Calculated properties

formula, system, theory, remark, result
α-cristobalite SiO2 (101) with silanol number αOH = 4.9 nm⁻² (single silanols), "O atom (in C9H22O4V; bonded to C and V; one of 3 alike) of the adsorbed product of the step O-H* + VO(OiPr)3 → O-V(OH)(OiPr)3*, θ = 0.61 nm⁻²", HSE06 ΔSCF on r2SCAN+rVV10 geometries, "its lab check passed, but had no case like this; the product may have lower forms", "core-level O 1s binding energy (from the vacuum level of the adsorbate-free surface, calibrated to one measured line) 537.27 eV; core-level O 1s binding-energy shift (relative to the substrate's own line) -0.68 eV"
α-Al2O3(0001) chlorinated to 5.1 terminal Cl and 5.1 bridging OH per nm², "O atom (in C9H21O3Ti; bonded to C and Ti) of the adsorbed product of the step O-H* + Ti(OiPr)4 → O-Ti(OiPr)3* + iPrOH, θ = 0.73 nm⁻²", PBEsol ΔSCF on r2SCAN+rVV10 geometries, "its lab check passed, but had no case like this; the product may have lower forms", "core-level O 1s binding energy (from the vacuum level of the adsorbate-free surface, calibrated to one measured line) 538.49 eV; core-level O 1s binding-energy shift (relative to the substrate's own line) 0.45 eV"
bare monoclinic HfO2(-111), "surface O atom (bonded to 2 Hf, and to Ta of the adsorbate; 0.1 Å above the adsorbate-free surface's top heavy atom) beside reacted TaF5 (split into F4Ta (on Hf and O) and F (on Hf)), coverage 0.76 per nm²", HSE06 ΔSCF on r2SCAN+rVV10 geometries, "its lab check passed, but had no case like this; other products may be lower", "core-level O 1s binding energy (from the vacuum level of the adsorbate-free surface, calibrated to one measured line) 535.89 eV; core-level O 1s binding-energy shift (relative to the substrate's own line) 0.40 eV"
"hydroxylated monoclinic ZrO2(-111), with 4.5 bridging OH per nm²", "O atom (bonded to H and P; donating an H bond to O; one of 2 alike) of intact adsorbed BuPO3H2, coverage 0.75 per nm²", PBEsol ΔSCF on r2SCAN+rVV10 geometries, "its lab check passed, but had no case like this; at best metastable, as a reacted form is lower", "core-level O 1s binding energy (from the vacuum level of the adsorbate-free surface, calibrated to one measured line) 537.28 eV; core-level O 1s binding-energy shift (relative to the substrate's own line) 2.45 eV"
(0001)-oriented hexagonal La2O3 with a hydroxylated surface carrying 10.0 OH sites per nm², "surface O atom (bonded to 3 La, and to Hf of the adsorbate; 1.0 Å below the adsorbate-free surface's top heavy atom) beside the adsorbed product of the step O-Hf(C5H5)(NMe2)2* + H2O → O-Hf(C5H5)(NMe2)(OH)* + HNMe2 (earlier: HfCp(NMe2)3 binds at O-H and loses NMe2 as HNMe2), θ = 0.83 nm⁻²", HSE06 ΔSCF on r2SCAN+rVV10 geometries, "its lab check passed, but had no case like this; one of several forms of this termination; the surface is metastable, as it has a lower form; the product may have lower forms; a little less sure, as it converged slowly", "core-level O 1s binding energy (from the vacuum level of the adsorbate-free surface, calibrated to one measured line) 532.58 eV"
"hydroxylated wurtzite ZnO(10-10) bearing terminal OH, bridging OH and H2O at 3.0, 3.0 and 3.0 per nm² respectively", "surface O atom (bonded to H and 3 Zn; donating an H bond to O; 1.7 Å below the adsorbate-free surface's top heavy atom) beside reacted acetic acid (split into C2H3O2 (on Zn) and H (on O)), θ = 0.75 nm⁻²", r2SCAN ΔSCF on r2SCAN+rVV10 geometries, other products may be lower, "core-level O 1s binding energy (from the vacuum level of the adsorbate-free surface, calibrated to one measured line) 536.42 eV; core-level O 1s binding-energy shift (relative to the substrate's own line) 1.47 eV; initial-state part of the O 1s shift (relative to the substrate's own line) 0.69 eV; final-state (screening) part of the O 1s shift (relative to the substrate's own line) 0.78 eV"
bare β-Ga2O3(010), "surface O atom (bonded to 2 Ga, and to Hf of the adsorbate; 0.5 Å above the adsorbate-free surface's top heavy atom) beside intact adsorbed HfCl4, coverage 0.73 per nm²", PBEsol ΔSCF on r2SCAN+rVV10 geometries, "its lab check passed, but had no case like this; the surface is metastable, as it has a lower form; at best metastable, as a reacted form is lower; a bond of the surface opens", "core-level O 1s binding energy (from the vacuum level of the adsorbate-free surface, calibrated to one measured line) 537.30 eV; core-level O 1s binding-energy shift (relative to the substrate's own line) 0.88 eV"
bare GaN(10-10), "O atom (in CHO2; bonded to C, and to Ga of the surface; one of 2 alike) of reacted HCOOH (split into CHO2 (on Ga) and H (on N)), coverage 1.01 per nm²", PBEsol ΔSCF on r2SCAN+rVV10 geometries, "its lab check passed, but had no case like this; other products may be lower", "core-level O 1s binding energy (from the vacuum level of the adsorbate-free surface, calibrated to one measured line) 537.76 eV"